Simulation summary

A C atom (bonded to 3 H and N; one of 3 alike) of intact adsorbed NMe3 on amorphous SiO2 with a surface fluorine density of 4.1 nm⁻² (coverage 0.69 per nm²) was studied in PBEsol ΔSCF on r2SCAN+rVV10 geometries (remark: its lab check passed, but had no case like this; one small patch, and a learned potential made the glass; the surface is metastable, as it has a lower form), where its C 1s BE (vs. E_vac of the adsorbate-free surface, one-point calibration to experiment) equals 292.25 eV.
A C atom (bonded to O and 2 C) of intact adsorbed acetone on clean anatase TiO2(101) (coverage 0.86 per nm²) was studied in HSE06 ΔSCF on r2SCAN+rVV10 geometries (remark: less sure, as electrons probably drifted into a level that the hole pulls down), where its C 1s BE (vs. E_vac of the adsorbate-free surface, one-point calibration to experiment) equals 294.15 eV.